Task: estimate the r²SCAN+rVV10 result for W(110)-supported Bi2 cluster (most stable horizontal arrangement).
Answer: shortest Bi-Bi distance within the cluster 3.23 Å, shortest distance to a surface W atom 2.79 Å, net Bader charge on the cluster -0.28 e, net Hirshfeld spin moment on the cluster 0.0 μB and adhesion energy against the free cluster frozen in this shape (positive if bound) 7.26 eV